Calculated properties

Compound  Symmetry  System  Theory  Remark  net spin magnetisation per cell [μB]
Hg<sub>2</sub>SeTe  P3m1  manganese substituting for mercury (Mn<sub>Hg</sub>) (next to 1 Se and 3 Te), 1 out of 18  PBE0  doubtful: the k-mesh, or the interpolation on it, may be too coarse  3